Simulation summary

DFT-HSE06 predicts that a (001)-cut slab of LaSn (thickness ≈ 13 Å, Sr substituted for the outermost La) has an electronic DOS in a window of about ±0.2 eV centered on the Fermi energy of 0.678 states/eV per atom.